Simulation summary

Crystal & Case & Theory & Remark & Mean ICOHP per Cl–W bond, added Cl with 1 W neighbours [eV] & Average Cl–W ICOBI of added Cl atoms coordinated to 1 W \\
\hline
initially bare m-WO3(001) after substitution of 2.8 O/nm² by 2 Cl per O removed & periodic surface cell, 1.08 nm² in area & r2SCAN+rVV10 & from a provisional projection & -5.07 & 0.86 \\